crystal  symmetry  theory  remark  m<sub>e</sub>* [m0]
Zn3Sb6SeS2  Cm  r2SCAN+D3(BJ)  -  0.26
orthorhombic Li<sub>2</sub>Cs<sub>3</sub>Br<sub>5</sub>  Imm2  DFT (PBEsol)  -  0.32
monoclinic SrBaC<sub>2</sub>O<sub>6</sub>  Pm  vdW-DF3-opt2  -  1.34
tetragonal Al<sub>4</sub>InN<sub>5</sub>  I-4  DFT (PBEsol)  -  0.26
monoclinic ThAg<sub>2</sub>Rb<sub>2</sub>S<sub>4</sub>  C2/m  r2SCAN meta-GGA  -  0.63
Ca2AuN  R3m  DFT-LDA  -  0.11
CaZnSbH  R-3m  DFT (PBEsol)  -  0.53
orthorhombic GaAuSTe  I2<sub>1</sub>2<sub>1</sub>2<sub>1</sub>  HSE06 hybrid DFT  -  0.07
YRhF6  #148  DFT (PBEsol)  doubtful  1.43
tetragonal Al<sub>2</sub>Ga<sub>2</sub>InAs<sub>5</sub>  I-4m2  TASK  -  0.12
rhombohedral YRb<sub>3</sub>Cl<sub>6</sub>  R-3  r2SCAN+D3(BJ)-ATM  -  0.71
CsZnGaF6  P312  r2SCAN+SOC  -  0.56
rhombohedral TiZnSc<sub>2</sub>O<sub>6</sub>  R-3  DFT-LDA  doubtful  1.61
RbTaOI2Br2  C2  r2SCAN+D3(BJ)  doubtful  1.26
cubic Rh<sub>3</sub>IrTi<sub>4</sub>Sb<sub>4</sub>  P-43m  DFT-LDA  -  0.63
monoclinic AgBO<sub>2</sub>  C2/m  N12  -  0.74
trigonal Al<sub>3</sub>Ga<sub>5</sub>TeSe<sub>7</sub>  P3m1  HLE16  -  0.27
Pb3HgSe3Te  R3m  r2SCAN meta-GGA  -  0.19
monoclinic CdLi<sub>2</sub>SiSeTe<sub>3</sub>  Cm  HSE06 hybrid DFT  doubtful  0.26
tetragonal K<sub>2</sub>TeBr<sub>4</sub>I<sub>2</sub>  I4/mmm  HSE06 hybrid DFT  -  0.37
rhombohedral Zn<sub>3</sub>Cd<sub>3</sub>MgSe<sub>7</sub>  R3m  DFT (PBEsol)  -  0.08
tetragonal WCaS<sub>4</sub>  I4<sub>1</sub>/a  DFT (PBEsol)  -  0.87
trigonal Al<sub>4</sub>GaInP<sub>6</sub>  P3m1  DFT (PBEsol)  -  0.38
rhombohedral LuNaTe<sub>2</sub>  R-3m  WC  -  0.43
rhombohedral Zn<sub>4</sub>CdSe<sub>4</sub>Te  R3m  HSE06 hybrid DFT  -  0.12
trigonal FeNaO<sub>6</sub>Br  P312  TASK  doubtful  5.32
SrZrRhAl  F-43m  r2SCAN meta-GGA  -  0.25
cubic InHgBr  F-43m  DFT (PBEsol)  doubtful: the gap is so narrow that the bands may be inverted  0.34
cubic IrVGe  F-43m  DFT (PBEsol)  doubtful: the gap is so narrow that the bands may be inverted  0.36
orthorhombic ZnMg<sub>3</sub>S<sub>2</sub>Te<sub>2</sub>  Pmm2  DFT (PBEsol)  -  0.19
monoclinic SnGe<sub>2</sub>As<sub>3</sub>  Cm  r2SCAN+D3(BJ)  -  0.11
orthorhombic P<sub>2</sub>Se<sub>5</sub>  Fdd2  DFT-LDA  -  0.53